{"compound": "amorphous InGaZnO4 (a-InGaZnO4)", "system": "In atom (bonded to 5 O; 3.89 Å from the defect) at an O vacancy (charge +2; the missing O was bonded to 2 In and 1 Ga; nearest metals Ga at 2.1 Å, In at 2.5 Å, In at 2.5 Å, Ga at 2.6 Å and Ga at 3.3 Å)", "method": "LAK on r²SCAN geometries", "remark": "such values missed their lab check, which had only other elements; a learned potential made the glass", "¹¹⁵In NQCC (C_Q) [MHz]": -79}